crystal & symmetry & system & method & result \\
\hline
Ni$_{3}$PdGe$_{4}$ & Pm & [001], [010] shear strain component = +3% & PBEsol & ⟨d$_{NN}$⟩ 2.361 Å; shortest center-to-vertex distance in the Ge coordination polyhedron 2.300 Å; maximum first-shell Ge–neighbour separation r$_{max}$ 2.849 Å \\
K$_{2}$YV$_{5}$O$_{15}$ & Cmmm & - & r²SCAN & calculated E$_{g}$ sampled on the k-grid (possibly larger than the full-zone gap, set to 0 when less than 0.1 eV) 0.23 eV \\